Task: estimate the r2SCAN result for tin at the Σ5 (001) twist grain boundary in face-centered cubic iridium (solute concentration at the boundary of 1 atom/0.74 nm²) (remark: not checked against measurements).
Answer: surface segregation energy from a substitutional site in bulk Ir, solute at its most stable site on either fracture surface (negative if bound) -2.95 eV

Task: estimate the r2SCAN result for Ag at the coincidence interface of Ir(111) with Ti-terminated TiN(111) (one solute atom per 1.02 nm², matched at 16:13 surface cells, rotated by 13.9°, TiN strained by 0.8% and 0.8%) (remark: not checked against measurements; an idealized interface, with no sites tried inside the TiN; the conductor would break within itself first).
Answer: surface segregation energy, substitutional solute in bulk Ir to the TiN fracture surface, negative if bound -1.71 eV